According to r²SCAN+SOC, the (0001) face of manganese gallium silicide (Mn$_2$Ga$_2$Si) (#164) (10.0 Å film) has a surface energy of 1.53 J/m2.